We ran DFT (PBE) on Hg1 Se1 Te1 Zn1 in No. 25 (under +0.5% of biaxial strain in the (100) plane ({100} on the underlying tetragonal axes)) and found that its lattice parameter along the a axis is 4.336 Å, its lattice parameter b is 4.428 Å and its unit-cell edge length c is 6.278 Å.